Sc4AlN5 (space group C2/m), +3% biaxial strain in the (010) plane, other dimensions held
functional: LDA
computed energy gap: 0.2 eV

GaTe (gallium telluride), two-dimensional (2D) nanosheet, on the lattice of GaSe
functional: PBE0@PBE
computed energy gap: 2.1 eV

BiSb3Se2Te4, two-dimensional (2D) nanosheet, +1.6% uniaxial strain in its plane, at right angles to a shortest lattice vector
functional: PET-OMAD-S (machine-learned potential)
elastic strain energy: 1.103 meV atom⁻¹
uniaxial stress (tension positive): 0.721 N/m

NbTaC2 (niobium tantalum carbide) (space group No. 123)
functional: PBEsol
C13: 151.1 GPa
C33: 704.5 GPa
C44: 170.6 GPa
Poisson's ratio (Hill): 0.241
longitudinal wave speed cL in a polycrystal: 7.375 km s⁻¹
transverse acoustic velocity vT in polycrystalline form: 4.310 km s⁻¹

W7Nb (space group P-4m2)
functional: PBE
V/N: 17 Å^3/atom

Zr2NiAuIn (space group Cmmm)
functional: PET-OMat-S (machine-learned potential)
bulk modulus K: 122 GPa

NbCo2Cu (space group P3m1)
functional: PBEsol
computed energy gap: 0.0 eV

Ga4AlBN6 (space group No. 8)
functional: PBEsol
unit-cell parameter a: 11.40 Å
lattice parameter b: 3.075 Å
c-axis length: 7.259 Å
crystallographic density Dx: 5.416 g/cc
average distance from each atom to its closest neighbor: 1.801 Å
β angle of the conventional unit cell: 105.1 °

H2YGaO4 (space group Pm), -2% biaxial strain in the (001) plane
functional: PET-MAD-S 1.6 (machine-learned potential)
V/N: 9 Å^3/atom

AuCu3-type YSn3 (space group No. 221)
functional: rSCAN
remark: doubtful
density of states within about 0.2 eV of the Fermi energy: 0.470 states/eV per atom

Nd3Ni2Al2Ge (neodymium nickel aluminum germanide) (space group No. 63)
functional: PBE
V/N: 21 Å^3/atom

SiNbO4 (space group No. 166)
functional: MACE-MPA-0 (machine-learned potential)
minimum optical phonon frequency ω_min at the Γ point (imaginary modes negative): -209.5 cm^-1